First-principles data

With rev-vdW-DF2, we obtain for Ta(NH₂)(HI)I* on the N-terminated ε-TaN(101̄1) surface (remark: some starts fell apart, so it may be short-lived) a minimum adsorbate–surface Ta–N distance of 2.01 Å, a minimum Ta-Ta bond length between adsorbate and surface of 2.74 Å, a minimum adsorbate–surface I–Ta distance of 3.01 Å, a minimum adsorbate–surface N–Ta distance of 2.21 Å, a r(Ta–I) within the adsorbate of 2.92 Å and a r(I–H) within the adsorbate of 1.69 Å.